aqueous [Pd(H2O)4]²⁺, square planar, singlet / ωB97M-V/SMD//B3LYP-D4 with no outer waters / intrinsic atomic orbital charge on Pd 1.11 e / mean intrinsic atomic orbital charge per water ligand 0.22 e / intrinsic atomic orbital charge on the most positive H 0.457 e